First-principles data

Within HSE06+D3, Bi₃SbSe₂Te₄ (#6) (-1% isotropic strain within the (010) plane) is found to have a calculated smallest direct gap of 0.500 eV. Within HSE06+D3(BJ), SnP (R-3m) (remark: doubtful) is found to have a calculated smallest direct gap of 0.626 eV. C6H4Br2O2Se (Pc) (at 0.5 GPa) was studied in DD-r²SCANH, where its calculated smallest direct gap equals 5.330 eV. Ca2MgO3 (Immm) was studied in r2SCAN meta-GGA, where its calculated smallest direct gap equals 5.043 eV.